Computed values

Compound	Case	Method	Remark	Result
α-cristobalite SiO2(101) surface with 4.9 single silanol groups per nm²	band of the C-C stretch of CH3 bonded to C (the 3rd highest in wavenumber of 3 such; 2 modes per cell) at the reacting site after the step O-H* + Mo(NtBu)2(NMe2)2 → O-Mo(NtBu)2(NMe2)* + HNMe2, computational cell 1.6 nm² in area	DFT (PBEsol)	not checked against measurements; the product may have lower forms	out-of-plane IR intensity per cell 1.0 km/mol
Si(100)-(2×1), with one H on each dimer atom	band of the rock of CH3 bonded to N (the 2nd highest in wavenumber of 3 such; one mode per cell) at the reacting site after the step Si-H* + Mo(NtBu)2(NMe2)2 → Si-Mo(NtBu)2(NMe2)* + HNMe2, 1.2 nm² cell	DFT (PBEsol)	not checked against measurements; the product may have lower forms	out-of-plane IR intensity per cell 0.2 km/mol
amorphous InGaZnO4 surface with 6.9 OH groups per nm²	band of the Zr-Cl stretch of Cl bonded to Zr (one mode per cell) at the reacting site before the step O-ZrCl3* + H2O → O-ZrCl2(OH)* + HCl (earlier: ZrCl4 binds at O-H and loses Cl as HCl), computational cell 1.2 nm² in area	DFT (PBEsol)	not checked against measurements; one small patch, and a learned potential made the glass; other bonds also changed, which the equation doesn't show	out-of-plane IR intensity per cell 48 km/mol
bare molybdenum (110) substrate	band of the rock of CH3 bonded to C (mixed with the C-C stretch of CH3 bonded to C; the 3rd highest in wavenumber of 8 such; 2 modes per cell) at the reacting site after the step SiH3(NiPr2) → SiH3* + NiPr2*, computational cell 1.1 nm² in area	rev-vdW-DF2	not checked against measurements; the product may have lower forms	out-of-plane IR intensity per cell 0.1 km/mol
Ru(0001)-(2×2)-O (hcp hollow, 1/4 ML)	band of the Hf-O stretch of O bonded to Hf and two Ru (one mode per cell) at the reacting site after the step HfCl4 → HfCl3* + Cl*, computational cell 1.0 nm² in area	r2SCAN+rVV10	not checked against measurements; the product may have lower forms	out-of-plane IR intensity per cell 8.8 km/mol
hydroxylated (-111)-oriented monoclinic HfO2 surface with 2.3 × 10¹⁴ terminal and 2.3 × 10¹⁴ bridging OH per cm²	band of the antisymmetric deformation of CH3 bonded to C (4 modes per cell) at the reacting site after the step O-H* + GaEt3 → O-GaEt2* + C2H6, computational cell 1.3 nm² in area	rev-vdW-DF2	not checked against measurements; the product may have lower forms	out-of-plane IR intensity per cell 8.1 km/mol
(0001) surface of β-Si3N4 bearing 6.0 NH2 and 6.0 NH per square nanometer	band of the wag of NH2 bonded to Hf and Si (the 2nd highest in wavenumber of 3 such; one mode per cell) at the reacting site after the step N-H* + HfCl4 → N-HfCl3* + HCl, computational cell 1.5 nm² in area	DFT (PBEsol)	not checked against measurements; the product may have lower forms	out-of-plane IR intensity per cell 2.4 km/mol
(10-10) face of GaN whose topmost Ga atoms each carry one NH2 and whose topmost N atoms each carry one H	band of the bend of NH bonded to three Ga (2 modes per cell) at the reacting site after the step N-H* + SiMe3(NMe2) → N-SiMe3* + HNMe2, computational cell 1.0 nm² in area	DFT (PBEsol)	not checked against measurements; another conformer than in r2SCAN+rVV10; the product may have lower forms; rough, from few k-points	IR intensity per cell summed over both in-plane directions 240 km/mol
hydroxylated α-Al2O3(0001), with 15.3 bridging OH per nm²	band of the Al-O stretch of OH bonded to two Al (2 modes per cell) at the reacting site after the step O-H* + Si(nPr)Cl3 → O-Si(nPr)Cl2* + HCl, 1.4 nm² cell	r2SCAN+rVV10	not checked against measurements; the product may have lower forms; less sure, as it couples to atoms that were held	out-of-plane IR intensity per cell 16 km/mol
H/Ge(111) at 1 ML coverage (one H atop each surface Ge)	band of the bend of GeH bonded to three Ge (8 modes per cell) at the reacting site after the step Ge-H* + SiMe3(NMe2) → Ge-SiMe3* + HNMe2, computational cell 1.2 nm² in area	rev-vdW-DF2	not checked against measurements; the product may have lower forms	out-of-plane IR intensity per cell 0.6 km/mol
bare rutile SnO2(110)	band of the Sn-Cl stretch of Cl bonded to Sn (one mode per cell) at the reacting site after the step HfCl4 → HfCl3* + Cl*, 1.3 nm² cell	r2SCAN+rVV10	not checked against measurements; the product may have lower forms; less sure, as it couples to atoms that were held	out-of-plane IR intensity per cell 21 km/mol
θ-TaN(0001), with a full layer of NH in the places of the next N	band of the antisymmetric Ta-N stretch of NH bonded to three Ta (the lower in wavenumber of 2 such; 17 modes per cell), computational cell 0.9 nm² in area	rev-vdW-DF2	not checked against measurements; an idealized termination; less sure, as it couples to atoms that were held	out-of-plane IR intensity per cell 0.0 km/mol
bare tungsten (110) substrate	band of the in-plane vibration of H bonded to three W (mixed with the up-and-down vibration of H bonded to three W; the higher in wavenumber of 2 such; one mode per cell) at the reacting site before the step Cl* + H* → HCl (earlier: HCl dissociates at a bond to H), computational cell 1.1 nm² in area	r2SCAN+rVV10	not checked against measurements	out-of-plane IR intensity per cell 0.2 km/mol